Computed values

formula, symmetry, method, remark, result, lab value
PbEuZr2O6, Imm2, r2SCAN, -, maximum local moment m_max 6.69 Bohr magnetons; magnetization 0.58 T; energy of the lowest non-ferromagnetic order relative to the ferromagnetic state 2 meV per magnetic atom, -
tetragonal Fe2TeF4, I4/mmm, r2SCAN+U, -, maximum local moment m_max 3.76 Bohr magnetons; magnetization 0.00 T; energy of the lowest non-ferromagnetic order relative to the ferromagnetic state -237 meV per magnetic atom, -
trigonal NbTi2Cl6, P-31m, r2SCAN+U+rVV10, the magnetic order is undecided, maximum local moment m_max 1.77 Bohr magnetons; magnetization 0.06 T, -
orthorhombic CrCl2, Immm, r2SCAN+rVV10, -, maximum local moment m_max 3.37 Bohr magnetons; magnetization 0.00 T; energy of the lowest non-ferromagnetic order relative to the ferromagnetic state -14 meV per magnetic atom, "CrCl2 (distorted rutile, Pnnm): ordered moment 3.86 μB (for Cr)"